Computed values

BiCuS2 (Pm) by r²SCAN → second-order elastic constant C11 59.5 GPa, second-order elastic constant C12 28.6 GPa, second-order elastic constant C13 26.5 GPa, second-order elastic constant C22 107 GPa, second-order elastic constant C23 51.9 GPa, second-order elastic constant C33 76.4 GPa